First-principles data

compound; symmetry; case; theory; result; expt.
Sr₃Ca₂Sb₃; P6₃/mcm, hexagonal; Ba atom occupying a Ca lattice site, 1 out of 8; DFT (r2SCAN); "a-axis length 9.468 Å; c-axis length 7.232 Å; average distance from the dopant site to its 14 nearest neighbors 3.776 Å; change in average atomic volume 2.150 %"; -
InAl₃P₂Sb₂; R3m, rhombohedral; Bi atom occupying a Sb lattice site (next to 4 Al), 1 out of 8; DFT (r2SCAN); "a-axis length 4.205 Å; c-axis length 41.14 Å; average distance from the dopant site to its 4 nearest neighbors 2.675 Å; change in average atomic volume 0.534 %"; -
SnGe11; P31m; Si substituting for Ge (site 3 of 5), 1 in 66; DFT (r2SCAN); "a-axis length 7.017 Å; c-axis length 6.677 Å; average distance from the dopant site to its 4 nearest neighbors 2.477 Å; change in average atomic volume -0.189 %"; -
Ti₃Pd₅; P4/mmm, tetragonal; -; DFT (r2SCAN); "a-axis length 3.275 Å; c-axis length 11.45 Å"; a = 3.263, c = 11.436 Å (tetragonal tP8)
Rb2PoBr6; I4/m; Cl substituting for Br (3-fold site), 1 in 24; hybrid DFT (HSE06); "a-axis length 7.769 Å; c-axis length 11.43 Å; average nearest-neighbor distance at the doped site 2.611 Å; change in average atomic volume -0.536 %"; -
Hf₄SnS₇Se₃; P3m1, trigonal; -; r²SCAN+D3(BJ); "a-axis length 3.676 Å; c-axis length 29.98 Å"; -
Ca₂CoNiN₂; P4₂/mnm, tetragonal; C atom occupying a N lattice site, 1 out of 8; DFT (r2SCAN); "a-axis length 5.010 Å; c-axis length 7.081 Å; average distance from the dopant site to its 2 nearest neighbors 1.756 Å; change in average atomic volume 0.795 %"; -
CaAs₂; P2₁/m, monoclinic; -; DFT (r2SCAN); "a-axis length 4.428 Å; unit-cell edge length b 3.755 Å; c-axis length 8.428 Å; crystal density 4.552 g/cm³; mean nearest-neighbour (NN) spacing 2.689 Å; average bond length from As to its 2 closest atoms 2.513 Å"; -
Sc4GeTe4; C2/m; Bi substituting for Te (4-fold site), 1 in 24; DFT (r2SCAN); "a-axis length 13.71 Å; unit-cell edge length b 4.074 Å; c-axis length 10.08 Å; average distance from the dopant site to its 4 nearest neighbors 2.944 Å; change in average atomic volume 0.026 %"; -
HBiSe₂O₆; Cmc2₁, orthorhombic; -; rVV10; "a-axis length 5.780 Å; unit-cell edge length b 6.785 Å; c-axis length 17.46 Å"; -
Sr2AlNbO6; Fm-3m; Mo substituting for Nb, 1 in 4; DFT-PBEsol; "a-axis length 7.753 Å; average distance from the dopant site to its 6 nearest neighbors 1.957 Å; change in average atomic volume -0.481 %"; -
ordered Cd₀.₅Hg₀.₅Te; P3₁21, trigonal; Li atom occupying a Hg lattice site, 1 out of 9; DFT (r2SCAN); "a-axis length 4.587 Å; c-axis length 20.90 Å; average distance from the dopant site to its 2 nearest neighbors 2.754 Å; change in average atomic volume -1.895 %"; -
Zr₂Sn₂PtS₁₀; P-3m1, trigonal; -; r²SCAN+D3(BJ); "a-axis length 3.636 Å; c-axis length 28.74 Å"; -
SrAgVO₄; P2₁/m, monoclinic; Mo atom occupying a vanadium lattice site, 1 out of 4; DFT-PBEsol; "a-axis length 5.505 Å; unit-cell edge length b 5.818 Å; c-axis length 7.148 Å; average distance from the dopant site to its 4 nearest neighbors 1.816 Å; change in average atomic volume -2.559 %"; -
BiSbTe₃; Pmn2₁, orthorhombic; -; r²SCAN+D3(BJ); "a-axis length 4.293 Å; unit-cell edge length b 13.06 Å; c-axis length 12.24 Å; crystal density 6.902 g/cm³; mean nearest-neighbour (NN) spacing 2.923 Å; avg. interlayer spacing 6.531 Å"; -
Mg3Pb5S7Se; Cm; Cl substituting for S (site 7 of 7), 1 in 21; DFT (r2SCAN); "a-axis length 6.892 Å; unit-cell edge length b 3.992 Å; c-axis length 27.54 Å; average distance from the dopant site to its 6 nearest neighbors 3.086 Å; change in average atomic volume 0.213 %"; -
Pd₇BiTe₂; I4/mmm, tetragonal; -; DFT (r2SCAN); "a-axis length 4.390 Å; c-axis length 19.67 Å; crystal density 10.59 g/cm³; mean nearest-neighbour (NN) spacing 2.704 Å; minimum atomic pair distance r_min 2.646 Å"; -
RhPt2ZnO6; Cmmm; Se substituting for O (4-fold site), 1 in 18; DFT (r2SCAN); "a-axis length 7.332 Å; unit-cell edge length b 10.15 Å; c-axis length 3.137 Å; average distance from the dopant site to its 4 nearest neighbors 2.336 Å; change in average atomic volume 5.038 %"; -
Y₆Al₂O; Fm-3m, cubic; Ge atom occupying an Al lattice site, 25% Ge substitution; DFT (r2SCAN); "a-axis length 9.531 Å; average distance from the dopant site to its 12 nearest neighbors 3.360 Å; change in average atomic volume -1.077 %"; -
kesterite-type Cu₂ZnGeTe₄; -; Hf atom occupying a Zn lattice site, 1 out of 4; DFT (r2SCAN); "a-axis length 6.065 Å; c-axis length 12.13 Å; average distance from the dopant site to its 4 nearest neighbors 2.741 Å; change in average atomic volume 2.557 %"; -
La₈As₃Se₅; R-3m, rhombohedral; Te atom occupying a Se lattice site (site 1 of 3), 1 out of 10; DFT (r2SCAN); "a-axis length 8.707 Å; c-axis length 21.46 Å; average distance from the dopant site to its 6 nearest neighbors 3.185 Å; change in average atomic volume 1.224 %"; -
Ga8Te3Se4S; P1; Bi substituting for Se (site 3 of 4), 1 in 8; rVV10; "a-axis length 3.977 Å; unit-cell edge length b 6.838 Å; c-axis length 16.88 Å; average distance from the dopant site to its 3 nearest neighbors 2.776 Å; change in average atomic volume 1.051 %"; -
Au₅Ag₄Al; P4/mmm, tetragonal; -; DFT (r2SCAN); "a-axis length 2.947 Å; c-axis length 19.71 Å; crystal density 14.01 g/cm³; mean nearest-neighbour (NN) spacing 2.836 Å; minimum atomic pair distance r_min 2.681 Å"; -
Ti₃Ag₃S₈; R-3m, rhombohedral; -; DFT (r2SCAN); "a-axis length 7.189 Å; c-axis length 18.86 Å"; -
ordered In₀.₂₅Ga₀.₇₅S; R3m, rhombohedral; Zn atom occupying a Ga lattice site (site 1 of 3), 1 out of 12; r²SCAN+D3(BJ); "a-axis length 3.673 Å; c-axis length 46.38 Å; average distance from the dopant site to its 4 nearest neighbors 2.351 Å; change in average atomic volume -0.688 %"; -
NiAl₂O₄; I4₁/amd, tetragonal; -; DFT-PBEsol; "a-axis length 5.707 Å; c-axis length 8.066 Å"; -
Cd2Zn2S3Se; R3m; Hg substituting for Cd (site 1 of 4), 1 in 12; DFT (r2SCAN); "a-axis length 4.004 Å; c-axis length 80.10 Å; average distance from the dopant site to its 4 nearest neighbors 2.542 Å; change in average atomic volume 0.100 %"; -
Zr₂Ta₂WC₅; C2/m, monoclinic; -; DFT (r2SCAN); "a-axis length 5.549 Å; unit-cell edge length b 3.204 Å; c-axis length 13.19 Å"; -
MgZn₅S₃Te₃; P3m1, trigonal; I atom occupying a S lattice site (next to 4 Zn), 1 out of 9; DFT (r2SCAN); "a-axis length 4.167 Å; c-axis length 20.19 Å; average distance from the dopant site to its 4 nearest neighbors 2.889 Å; change in average atomic volume 3.491 %"; -
BaRh₂Ga₅; C2/m, monoclinic; -; DFT (r2SCAN); "a-axis length 11.42 Å; unit-cell edge length b 7.119 Å; c-axis length 4.206 Å; crystal density 7.226 g/cm³; mean nearest-neighbour (NN) spacing 2.567 Å; average bond length from Rh to its 7 closest atoms 2.519 Å"; -
In₂GaP₂As; Cm, monoclinic; Sb atom occupying a P lattice site (site 2 of 4), 1 out of 12; DFT (r2SCAN); "a-axis length 18.07 Å; unit-cell edge length b 4.136 Å; c-axis length 8.291 Å; average distance from the dopant site to its 4 nearest neighbors 2.740 Å; change in average atomic volume 1.803 %"; -
TaVO5; P4/nmm; -; DFT-PBEsol; "a-axis length 6.814 Å; c-axis length 3.967 Å"; -